r²SCAN predicts that PdCu<sub>2</sub>GeSe<sub>4</sub> (I-42m) has a mean Bader atomic volume of copper of 14.8 Å3, a mean Bader atomic volume of palladium of 21.6 Å3, a mean Bader atomic volume of germanium of 16.6 Å3 and a mean Bader atomic volume of selenium of 26.5 Å3.
r²SCAN gives AlMgLa<sub>2</sub>O<sub>6</sub> (R-3) a nearest-neighbour Al–O distance of 1.89 Å, a nearest-neighbour Mg–O distance of 2.03 Å and a nearest-neighbour La–O distance of 2.43 Å.
r²SCAN+rVV10 gives TaTlSBr<sub>4</sub> (C2) a V/N of 29.4 A^3/atom.
HSE06 gives AcYRb<sub>2</sub>Se<sub>4</sub> (P2/m) a calculated E<sub>gap</sub> of 2.95 eV.
r²SCAN+rVV10 shifted to the HSE06 gap gives KCaPrBr6 (P-31c) a refractive index perpendicular to the c axis at 589 nm of 1.79 and a n<sub>c</sub>(589 nm) of 1.77.
r²SCAN+rVV10 gives NbTiTe<sub>4</sub> (P2/m) a lightness (L*) of 64, an a* value of -4, a CIELAB b* of 0.00 and a C* value in CIELAB color space of 4.
r²SCAN predicts that MgGa5 (Cm) has a free-carrier plasma energy without interband screening of 8.90 eV, a minimum Drude plasma frequency over polarization directions of 8.65 eV, a lowest-energy plasmon of 13.56 eV, a localised surface plasmon Q factor (−ε<sub>1</sub>/ε<sub>2</sub>) for 633 nm light of 1.8, a solar absorptance of an opaque sample of 11 % and a daylight transmission at 10 nm thickness of 9 %.
r²SCAN predicts that AlGa<sub>6</sub>Zn<sub>8</sub> (R-3) has a gallium electric field gradient (V<sub>zz</sub>) of -5.05 ×10²¹ V/m², an electric field gradient asymmetry η at the gallium nucleus of 0.11, a magnitude of the Ga quadrupole coupling constant of 20.9 MHz, a frequency of the uppermost Ga NQR line of 10.5 MHz, an aluminum electric field gradient (V<sub>zz</sub>) of 1.36 ×10²¹ V/m² and an electric field gradient asymmetry η at the aluminum nucleus of 0.00.
r²SCAN predicts that LaPt3Ga2 (P6/mmm) has a ratio of absorption cross-section to particle volume for a small sphere suspended in water at wavelengths of 400 to 700 nm of 23 μm²/μm³ and a ratio of absorption cross-section to particle volume for a small sphere suspended in water at wavelengths of 700 to 1350 nm of 5.8 μm²/μm³.
r²SCAN predicts that AlIr<sub>3</sub>Y<sub>2</sub>Si<sub>4</sub> (P-4m2) has an interband contribution to ε<sub>2</sub> at 3 eV of 11 and an interband contribution to ε<sub>2</sub> at 5 eV of 8.3.
r²SCAN+rVV10 gives Bi<sub>2</sub>RhY (I4/mmm) a net spin moment of 0.12 μ_B/atom.
HSE06 gives BiRh<sub>3</sub>Te (Pmc2<sub>1</sub>) a calculated E<sub>gap</sub> of 0.00 eV.